Task: estimate the optB88-vdW//rev-vdW-DF2 result for the reaction Ni(acac)2(g) + 2 SiH4(g) → NiSi2(s) + 2 CH3C(O)CHCCH2(g) + 3 H2(g) + 2 H2O(g) (acac: acetylacetonate) (remark: this method missed its lab check, putting depositions too far uphill).
Answer: ΔEel for the reaction 2.40 eV, ΔG_rxn (200 °C, each gas at 1 bar) -0.73 eV, ΔG_rxn (300 °C, each gas at 1 bar) -1.34 eV and ΔG_rxn (400 °C, each gas at 1 bar) -1.95 eV

Q: What does RPBE//rev-vdW-DF2 give for the reaction RuO(dmbd)* → RuO* + dmbd* on Ru(0001) (dmbd: 2,3-dimethylbutadiene) (remark: the barrier may be too low, as DFT didn't follow the whole path; DFT didn't follow the whole path; an earlier saddle may be higher)?
A: The activation energy from the adsorbed reactant is 1.47 eV.